a-SiO$_{2}$ (4.1 OH/nm²), TiI4 adsorbed, 1.45 nm² periodic slab model; transition-state theory on HSE06-D3(BJ)//r2SCAN+rVV10 (remark: not checked against measurements; one patch of a glass that a learned potential made; the slab has a lower form); Arrhenius activation energy of molecular desorption at 250 °C: 0.99 eV; log10 of the molecular desorption rate constant in s⁻¹ at 150 °C: 6.5; log10 of the molecular desorption rate constant in s⁻¹ at 250 °C: 8.8; log10 of the molecular desorption rate constant in s⁻¹ at 350 °C: 10.3; log10 of the molecular desorption rate constant in s⁻¹ at 450 °C: 11.4
amorphous Si$_{3}$N$_{4}$ with surface densities of 4.3 NH$_{2}$ and 4.3 NH per nm², CF3C2H4SH adsorbed, 1.16 nm² periodic slab model; transition-state theory on optB88-vdW//r2SCAN+rVV10 (remark: not checked against measurements; one patch of a glass that a learned potential made; the slab has a lower form); Arrhenius activation energy of molecular desorption at 250 °C: 0.78 eV; log10 of the molecular desorption rate constant in s⁻¹ at 150 °C: 8.3; log10 of the molecular desorption rate constant in s⁻¹ at 250 °C: 10.1; log10 of the molecular desorption rate constant in s⁻¹ at 350 °C: 11.2; log10 of the molecular desorption rate constant in s⁻¹ at 450 °C: 12.1
bare W(110), trimethoxy(phenyl)silane adsorbed, 1.13 nm² cell; transition-state theory on rev-vdW-DF2//r2SCAN+rVV10 (remark: this method missed its lab check on desorption; crowded by its periodic images); Arrhenius activation energy of molecular desorption at 250 °C: 4.08 eV; log10 of the molecular desorption rate constant in s⁻¹ at 150 °C: -26.7; log10 of the molecular desorption rate constant in s⁻¹ at 250 °C: -17.4; log10 of the molecular desorption rate constant in s⁻¹ at 350 °C: -11.1; log10 of the molecular desorption rate constant in s⁻¹ at 450 °C: -6.6